DFT results

Compound	Space group	System	Functional	Theoretical VBM–CBM gap [eV]
Sb$_4$S$_5$	P2$_1$	3 GPa	optB86b-vdW	0.94